DFT results

* monoclinic ZnMoO₄, selenium at the zinc position, site fraction 1/4: HSE06 hybrid DFT total magnetic moment per cell 2 μB